DFT results

Q: What does r²SCAN on HSE06 geometries give for the magnesium–silicon complex (Mg(Zr)–Si(Zr)) in monoclinic zirconium dioxide [P2_1/c, No. 14] (charge -1, spin 1/2, about C1 symmetry, nucleus: O with 3 Zr at 2.09 to 2.17 Å, 2.71 Å from the atom with the most spin) (remark: this charge is never the stable one; in a test radical the isotropic part was over 25% off the all-electron value)?
A: The isotropic hyperfine interaction with the oxygen-17 nucleus is -10.0 MHz and the axial component of the ¹⁷O hyperfine tensor, (A∥ − A_iso)/2 is -8.04 MHz.

Q: What does DD-PBE0 on HSE06 geometries give for W on Hf's site next to Y on Hf's site in monoclinic HfO2 [P21/c] (charge 0, spin 1/2, about C1 symmetry, nucleus: O with 1 W at 2.11 Å and 3 Hf at 2.17 to 2.27 Å, 2.11 Å from the atom with the most spin)?
A: The isotropic hyperfine interaction with the oxygen-17 nucleus is -0.38 MHz, the axial component of the ¹⁷O hyperfine tensor, (A∥ − A_iso)/2 is -4.88 MHz, the electric quadrupole interaction constant eQV_zz/h of O-17 is -2.37 MHz and the ∫(ρ↑ − ρ↓) dV over the atom's Voronoi cell is 0.037 electrons.

Task: estimate the DD-PBE0 on HSE06 geometries result for F on O's site next to F on O's site in θ-Al2O3 [C2/m] (charge +1, spin 1/2, on the O site with 3 Al at a mean 1.83 Å and the O site with 3 Al at a mean 1.79 Å, about C1 symmetry, nucleus: O with 3 Al at 1.75 to 1.86 Å, 3.39 Å from the atom with the most spin) (remark: this charge is never the stable one).
Answer: isotropic hyperfine interaction with the oxygen-17 nucleus -67.9 MHz, axial component of the ¹⁷O hyperfine tensor, (A∥ − A_iso)/2 -6.77 MHz, electric quadrupole interaction constant eQV_zz/h of O-17 3.06 MHz and ∫(ρ↑ − ρ↓) dV over the atom's Voronoi cell 0.056 electrons

Q: What does r²SCAN on HSE06 geometries give for the gallium–vacancy complex (Ga(Hf)–V(O)) in HfZrO4 (HZO) [Pc, No. 7] (polar orthorhombic phase, Hf and Zr in alternate (001) planes, charge +2, spin 1/2, on the O site with 2 Hf and 1 Zr at a mean 2.11 Å, about C1 symmetry, nucleus: O with 1 Ga at 2.01 Å, 1 Zr at 2.32 Å and 1 Hf at 2.41 Å, with the most spin) (remark: in a test radical the isotropic part was over 25% off the all-electron value)?
A: The isotropic hyperfine interaction with the oxygen-17 nucleus is -100 MHz and the axial component of the ¹⁷O hyperfine tensor, (A∥ − A_iso)/2 is -119 MHz.